Computed values

Calculations on the (0001) surface of Fe3As [P63/mmc] (10.5 Å film) with r2SCAN+rVV10 yield a work function of 4.51 eV.
Calculations on the (10-10) facet of hexagonal ZrCu3 [P63/mmc, No. 194] (9.7 Å film) with PBEsol yield a density of states within about 0.2 eV of the Fermi level of 0.566 states/eV per atom.
Calculations on the (11-20) facet of trigonal Ni2AgCuAl6 [P3m1, No. 156] (4.1 Å film) with r2SCAN yield a density of states within about 0.2 eV of the Fermi level of 0.534 states/eV per atom.
With r2SCAN+rVV10, we obtain for the (11-20) surface of AgCuAl4 [P3m1] (4.2 Å film) (remark: doubtful: the cells may differ in a second way, such as a distortion that only some of them made, so their differences needn't come from the stated change) a surface energy of 1.26 J/m².
With r2SCAN+D3(BJ)-ATM, we obtain for tetragonal Sc3AlAs4S16 [I-4, No. 82] a mean electronic relative permittivity of 5.450 and a long-wavelength refractive index (mean over directions) of 2.334.
With PBEsol, we obtain for monoclinic BaZnIn [C2/m, No. 12] a shortest distance between two atoms of 2.646 Å.
Calculations on a neutral Pd-on-Sr antisite in SrPd4In [F-43m] (24-atom cell) with r2SCAN yield a mean outward shift of the defect site's first shell of neighbours of -0.146 Å and a largest shift of a host atom of 0.518 Å.
Calculations on a substitutional Sn impurity at the Al site in trigonal SrAlSi2 [P-3m1, No. 164] (5.56% Sn) with r2SCAN yield a density of states within about 0.4 eV of the Fermi level of 0.172 states/eV per atom.